Simulation summary

amorphous SiO2 with 4.1 OH per nm², reaction O-H* + WF6 → O-WF5* + HF at a full inhibitor layer of (dimethylamino)trimethylsilane (bound by SiMe3(NMe2) + H* → SiC3H9* + C2H7N; 2.8 per nm²), less one molecule per cell,, 1.45 nm² cell, gas at 10 Pa | transition-state theory on ωB97M-V//r²SCAN+rVV10 (remark: not checked against measurements; one patch of a glass that a learned potential made; the slab has a lower form; with estimated vibrations) | log10 of the net rate per site in s⁻¹ at 250 °C, ignoring competing reactions -6.7 | log10 of the net rate per site in s⁻¹ at 400 °C, ignoring competing reactions -5.3 | log10 of the net rate per site in s⁻¹ at 550 °C, ignoring competing reactions -4.3
amorphous HfO$_{2}$ with 6.7×10¹⁴ OH/cm², reaction O-H* + Ru(EtCp)2 → O-Ru(EtCp)* + EtCpH (Ru(EtCp)2 = bis(ethylcyclopentadienyl)ruthenium) at a full inhibitor layer of butanethiol (bound by BuSH + OH* → C4H9S* + H2O; 3.3 per nm²), less one molecule per cell,, surface cell area 1.19 nm², p = 10 Pa | transition-state theory on optB88-vdW//r²SCAN+rVV10 (remark: not checked against measurements; a lower path may exist; one patch of a glass that a learned potential made; the product can fall back, so it assumes a further step that takes 1 s; with estimated vibrations) | log10 of the net rate per site in s⁻¹ at 150 °C, ignoring competing reactions -15.4 | log10 of the net rate per site in s⁻¹ at 250 °C, ignoring competing reactions -12.6 | log10 of the net rate per site in s⁻¹ at 350 °C, ignoring competing reactions -10.0